Computed values

Li3H2 (space group R-3m) was studied in r²SCAN, for the best-conducting or the mean polarisation, where its threshold energy for interband transitions to give ε″ = 1 (most conductive or averaged polarisation) equals 2.81 eV and its lowest plasmon energy ħω_p (highest-conductivity or averaged polarization) equals 2.12 eV.